DFT results

| formula | symmetry | theory | strong optical absorption onset E_onset at 10 μm⁻¹ [eV] | spectral reflectance at 589 nm [%] | index of refraction n for 589 nm light | k (589 nm) | index of refraction n for 193 nm light | k (193 nm) |
|---|---|---|---|---|---|---|---|---|
| AgRbSiCl₆ | P312, trigonal | HSE | 6.335 | 6.269 | 1.668 | 0.000 | 1.991 | 0.173 |